| compound | theory | remark | result |
|---|---|---|---|
| Al0.3125Ga0.6875As0.75P0.25/In0.5Al0.5As0.1875P0.8125 on GaAs(001) | HSE06 + SOC | - | electron barrier from the first layer into the second -0.116 eV; hole barrier from the first layer into the second 0.362 eV; calculated first layer's gap 1.880 eV; calculated second layer's gap 2.126 eV |
| Si0.46875Ge0.53125/Si0.3125Ge0.6875 on Ge0.90625Sn0.09375(001) | HSE06 + SOC | - | electron barrier from the first layer into the second 0.154 eV; hole barrier from the first layer into the second -0.075 eV; calculated first layer's gap 0.431 eV; calculated second layer's gap 0.510 eV |
| SiGe (37.5% Ge)/SiSn (3.125% Sn) heterojunction on Ge(001) | HSE06 + SOC | - | electron barrier from the first layer into the second -0.237 eV; hole barrier from the first layer into the second 0.135 eV; calculated first layer's gap 0.602 eV; calculated second layer's gap 0.500 eV |
| InAs/AlGaSb (31.25% Al) heterojunction on InAs(001) | HSE06 + SOC | - | electron barrier from the first layer into the second 1.200 eV; hole barrier from the first layer into the second -0.504 eV; calculated first layer's gap 0.300 eV; calculated second layer's gap 0.996 eV |
| InGaAs (18.75% In)/InGaP (93.75% In) heterojunction on InP(001) | HSE06 + SOC | - | electron barrier from the first layer into the second 0.219 eV; hole barrier from the first layer into the second 0.519 eV; calculated first layer's gap 0.626 eV; calculated second layer's gap 1.365 eV |
| Ge/Hg0.4375Zn0.5625S0.875Se0.125 heterojunction on GaAs(110) | HSE06 + SOC | this method failed a lab check: barrier for electrons | electron barrier from the first layer into the second -0.602 eV |
| SiGe (37.5% Ge)/Ge heterojunction on Si(001) | HSE06 + SOC | - | electron barrier from the first layer into the second 0.269 eV; hole barrier from the first layer into the second -0.670 eV; calculated first layer's gap 0.856 eV; calculated second layer's gap 0.455 eV |
| Al0.9375Ga0.0625As0.1875P0.8125/Al0.5625Ga0.4375P on GaP(001) | HSE06 + SOC | - | electron barrier from the first layer into the second 0.232 eV; hole barrier from the first layer into the second -0.048 eV; calculated first layer's gap 2.027 eV; calculated second layer's gap 2.211 eV |
| GaAsP (31.25% P)/AlAsP (93.75% P) heterojunction on GaAs(001) | HSE06 + SOC | - | electron barrier from the first layer into the second -0.469 eV; hole barrier from the first layer into the second 0.790 eV; calculated first layer's gap 1.550 eV; calculated second layer's gap 1.871 eV |
| La0.5Bi0.5InO3/Ba0.5Sr0.5Sn0.25Ti0.75O3 heterojunction on PrScO3(001) | a dielectric-dependent hybrid + SOC | this method failed a lab check: barrier for electrons | electron barrier from the first layer into the second -1.089 eV |
| Zn0.5625Mg0.4375S0.8125Se0.1875/MgS on ZnSe(001) | HSE06 + SOC | - | electron barrier from the first layer into the second 0.331 eV; hole barrier from the first layer into the second 0.826 eV; calculated first layer's gap 3.381 eV; calculated second layer's gap 4.539 eV |
| InGaAs (56.25% In)/InAlAs (68.75% In) heterojunction on InP(001) | HSE06 + SOC | - | electron barrier from the first layer into the second 0.287 eV; hole barrier from the first layer into the second 0.115 eV; calculated first layer's gap 0.601 eV; calculated second layer's gap 1.003 eV |
| β-Al1.25In0.5Ga0.25O3/β-Ga2O3 on β-Al0.5In0.25Ga1.25O3(010) | a dielectric-dependent hybrid + SOC | - | electron barrier from the first layer into the second -0.449 eV; calculated first layer's gap 5.577 eV; calculated second layer's gap 4.993 eV |
| β-(Al0.625Ga0.375)2O3/β-(Al0.375Ga0.625)2O3 heterojunction on β-Al1.25In0.25Ga0.5O3(−201) | a dielectric-dependent hybrid + SOC | - | electron barrier from the first layer into the second -0.471 eV; calculated first layer's gap 6.499 eV; calculated second layer's gap 5.869 eV |
| HgCdTe (25% Hg)/CdSeTe (62.5% Te) heterojunction on CdTe(001) | HSE06 + SOC | - | electron barrier from the first layer into the second 0.028 eV; hole barrier from the first layer into the second 0.228 eV; calculated first layer's gap 0.805 eV; calculated second layer's gap 1.061 eV |
| PbTiO3/Ba0.5Pb0.5TiO3 heterojunction on PbTiO3(001) | a dielectric-dependent hybrid + SOC | this method failed a lab check: barrier for electrons | electron barrier from the first layer into the second -0.051 eV |
| Y0.5Bi0.5InO3/Ca0.5Pb0.5ZrO3 heterojunction on Ca0.5Pb0.5ZrO3(001) | a dielectric-dependent hybrid + SOC | this method failed a lab check: barrier for electrons | electron barrier from the first layer into the second 0.382 eV |
| AlGaSb (81.25% Al)/AlAsSb (68.75% Sb) heterojunction on InAs(001) | HSE06 + SOC | - | electron barrier from the first layer into the second -0.160 eV; hole barrier from the first layer into the second 0.226 eV; calculated first layer's gap 1.335 eV; calculated second layer's gap 1.401 eV |
| Al0.8125Ga0.1875As/In0.5625Al0.4375As0.125P0.875 on GaAs(001) | HSE06 + SOC | - | electron barrier from the first layer into the second 0.030 eV; hole barrier from the first layer into the second 0.126 eV; calculated first layer's gap 1.967 eV; calculated second layer's gap 2.124 eV |
| AlAsP (37.5% P)/GaAsP (43.75% P) heterojunction on GaAs(110) | HSE06 + SOC | - | electron barrier from the first layer into the second 0.161 eV; hole barrier from the first layer into the second -0.556 eV; calculated first layer's gap 1.986 eV; calculated second layer's gap 1.591 eV |
| Al0.8125Ga0.1875P0.75Sb0.25/AlGaAs (87.5% Al) heterojunction on GaAs(001) | HSE06 + SOC | - | electron barrier from the first layer into the second 0.206 eV; hole barrier from the first layer into the second 0.232 eV; calculated first layer's gap 1.527 eV; calculated second layer's gap 1.965 eV |
| InAlP (31.25% In)/AlAs heterojunction on AlAs(110) | HSE06 + SOC | - | electron barrier from the first layer into the second 0.074 eV; hole barrier from the first layer into the second -0.239 eV; calculated first layer's gap 2.157 eV; calculated second layer's gap 1.992 eV |
| Al0.0625Ga0.9375As0.0625Sb0.9375/In0.3125Al0.6875As0.375Sb0.625 on GaSb(110) | HSE06 + SOC | - | electron barrier from the first layer into the second 0.306 eV; hole barrier from the first layer into the second 0.429 eV; calculated first layer's gap 0.548 eV; calculated second layer's gap 1.283 eV |
| SrZrO3/Ba0.5Ca0.5Hf0.25Sn0.75O3 on Ba0.5Ca0.5Hf0.25Sn0.75O3(001) | a dielectric-dependent hybrid + SOC | this method failed a lab check: barrier for electrons | electron barrier from the first layer into the second -1.032 eV |